Simulation summary

r²SCAN + SOC run on Cu₄InTb (#216) (remark: The undoped crystal's own electrons and holes change the coefficient by 10 μV/K or more up to 10²⁰ per cm³ at 300 K, up to 10²¹ at 600 K and up to 10²¹ at 900 K, and the second set's often at heavier doping and lower temperature too. Those values hang on the overlap, and on giving electrons and holes the same relaxation time. r2SCAN can close a real gap. In the DFT code and without spin-orbit coupling, HSE06 gives these bands no gap) finished: undoped conductivity over relaxation time (300 K) = 19 ×10¹⁸ per Ω m s, undoped conductivity over relaxation time (600 K) = 25 ×10¹⁸ per Ω m s, undoped conductivity over relaxation time (900 K) = 34 ×10¹⁸ per Ω m s
r²SCAN run on Cd₄O₅Zn (#79) finished: energy above hull = 51 meV/atom, cohesive energy = 3.28 eV/atom, density = 7.96 g/cm³